DFT results

an intermediate of the gas-phase ligand exchange W(CH3)3F3 + Al(CH3)3 → W(CH3)4F2 + Al(CH3)2F, singlet, with both the old and the new bonds by ωB97X-D3(BJ) -> Al-F internuclear distance for the bond formed in going from reactants to products 1.76 angstrom, Al-F MBO (bond formed on reaction) 0.66